We ran GGA-PBEsol on ZnAgAu2 (P4/mmm) (remark: without LO-TO splitting) and found that its top zone-centre optical mode is 177 cm-1.
When In3CuSb2Te2 (P-4m2) is calculated with r2SCAN meta-GGA (remark: without LO-TO splitting), the top zone-centre optical mode is 184 cm-1.
When MoNb4 (I4/m) ((001) plane strained biaxially by +0.5%) is calculated with PET-OMAD-S (machine-learned potential) (remark: without LO-TO splitting), the top zone-centre optical mode is 210 cm-1.
When TiSnGe2Te2 (P4mm) is calculated with HSE06 hybrid DFT (remark: without LO-TO splitting), the top zone-centre optical mode is 226 cm-1.
We ran WC on CsNbO3 (R3m) (remark: without LO-TO splitting) and found that its top zone-centre optical mode is 637 cm-1.
When Cu4PdSb (F-43m) (under 12 GPa) is calculated with MACE-MPA-0 (machine-learned potential) (remark: without LO-TO splitting), the top zone-centre optical mode is 350 cm-1.
We ran HSE12s on TlRbI2O6 (Pm) (remark: without LO-TO splitting) and found that its top zone-centre optical mode is 856 cm-1.
When NbTiCN (P4/mmm) is calculated with r2SCAN meta-GGA (remark: without LO-TO splitting), the top zone-centre optical mode is 581 cm-1.
We ran GGA-PBEsol on Sr2Fe3O5 (Cmmm) (on the lattice of Sr2Cu3O5) (remark: without LO-TO splitting) and found that its top zone-centre optical mode is 536 cm-1.
We ran GFN1-xTB (tight binding) on SnGe6Pb (R3m) (remark: without LO-TO splitting) and found that its top zone-centre optical mode is 213 cm-1.
When Sn3CuBa (I4mm) ((100) plane strained biaxially by -0.5%) is calculated with GGA-PBEsol (remark: without LO-TO splitting), the top zone-centre optical mode is 182 cm-1.
When In3AlAs2Bi2 (P3m1) (fixed In3AlAs2Sb2 cell) is calculated with PET-OMat-S (machine-learned potential) (remark: without LO-TO splitting), the top zone-centre optical mode is 327 cm-1.